DFT results

1. LaHfO in P21/m: r²SCAN mean atomic volume 24.9 Å³ per atom